Simulation summary

crystal	method	remark	result
Si2N2O (010)/Ti (10-10) stack	r2SCAN+rVV10	an idealized interface; this method failed its lab check	inverse interface capacitance with frozen ions -1.7 m²/F; added equivalent oxide thickness with frozen ions -0.6 Å
NdCd (111)/cubic HfO2 (111) stack	r2SCAN+rVV10	-	shortest distance across 2.32 Å; interface dipole 0.60 eV
ReSi on Si (111), with interfacial Se	DFT-r2SCAN	-	interface energy 0.92 J/m²
Al0.125Ga0.875P/Al0.5625Ga0.4375P on GaP(001)	HSE06+SOC	-	electron barrier from the first layer into the second -0.275 eV; hole barrier from the first layer into the second 0.256 eV; calculated first layer's gap 2.230 eV; calculated second layer's gap 2.211 eV